With HSE06, we obtain for the V_N-C_N complex in wurtzite AlN (charge +3, spin 1/2, about Cs symmetry, nucleus: Al with 2 N at 1.80 Å and 1 C at 1.89 Å, 1.89 Å from the atom with the most spin) (remark: the isotropic part lacks core polarization) an a_iso(²⁷Al) of -42.3 MHz and a b(²⁷Al) = (A∥ − A_iso)/2 of -1.37 MHz.
Calculations on La_Al in α-Al2O3 (charge +1, spin 1/2, about C1 symmetry, nucleus: Al with 6 O at 1.78 to 2.22 Å, 2.22 Å from the atom with the most spin) with PBEsol on HSE06 geometries (remark: the isotropic part lacks core polarization) yield an a_iso(²⁷Al) of -12.2 MHz and a b(²⁷Al) = (A∥ − A_iso)/2 of 0.01 MHz.